DFT results

When the oxidative attack of HO2⁻ on the Si–Si bond of the SiH(SiH3)2–SiH3 cluster model of Si in water (3 further explicit waters, etchant at 1 mol/L, multistep oxidation) is calculated with LC-ωPBE-D3(BJ)/SMD//B3LYP-D4 (remark: this method missed its lab check), the activation free energy at 25 °C (largest rise from the reactants or any earlier minimum) is 62.6 kJ/mol and the log10 of the Eyring rate constant per bond (s⁻¹) at 25 °C and 1 M etchant is 1.8.
When the aqueous-phase deprotonation step [Zn(C4H4O6)(H2O)5] → [Zn(C4H4O6)(OH)(H2O)3]⁻ + H2O + H⁺ (ligand, in any protonation state: L-tartrate) is calculated with ωB97M-V/SMD//B3LYP-D4 with no outer waters and a literature proton hydration energy (remark: this method missed its lab check; the method's mean absolute error on like measurements is 4.1 log units), the acidity constant pK_a at 25 °C is 10.2 and the ΔrG⦵(25 °C) is 58.4 kJ/mol.
When layered hexagonal AlN alloyed with Ga (50% of the cation sublattice), flat layers imposed (stress-free, one quasi-random Al24Ga24N48 cell) is calculated with r2SCAN+rVV10 (remark: not checked against measurements), the E − Ewz is 394.5 meV per formula unit.
We ran ωB97M-V//ωB97X-D3(BJ) on gaseous Re(NMe2) (name: (dimethylamido)rhenium) (remark: a ground state's spin is unsure) and found that its cation energy change on optimisation from the neutral molecule's geometry is -0.03 eV.
We ran r2SCAN meta-GGA on fluorine substituting for oxygen in amorphous indium gallium zinc oxide (In:Ga:Zn = 1:3:6) (charge -1, as a fluoride ion, with two electrons trapped near it, with F bonded to Zn at 1.92 Å, Zn at 2.03 Å) (remark: a learned potential made the glass; in a larger cell the conduction band may take its electrons; the ion has left its site, so it's more like an interstitial near a neutral vacancy) and found that its wavenumber of the highest harmonic normal mode of the defect in a frozen host is 399 1/cm and its Bader charge on that F atom is -0.79 e.
When interstitial Ti in FeSi-type RuSi (P213) (with the pure elements as reservoirs) is calculated with r2SCAN with HSE06 band edges (remark: an unsure finite-size correction; a lower state may be missing; the guest may have taken a host atom's site; not checked against measurements), the defect formation energy with EF halfway between the VBM and CBM is 4.24 eV and the lowest-formation-energy charge state at midgap is 2 e.
We ran rev-vdW-DF2 on Ge_Pt in PtSi(011) (Si-terminated, site depth 1.0 Å) (axes b < a < c, Ge relaxes off the site) (remark: this method missed its lab check on pure metals) and found that its energy to replace one platinum atom with germanium using the elemental solids as reservoirs is 1.59 eV and its energy of the impurity at this site relative to the same kind of site 4.0 Å deep (negative means more stable here) is -1.49 eV.
When electron-impact dissociative attachment of SnF(OH) gas forming Sn(OH) and F⁻ is calculated with B2GP-PLYP-D3(BJ)//ωB97X-D3(BJ) (remark: not checked against measurements), the thermochemical threshold at 0 K is 1.94 eV.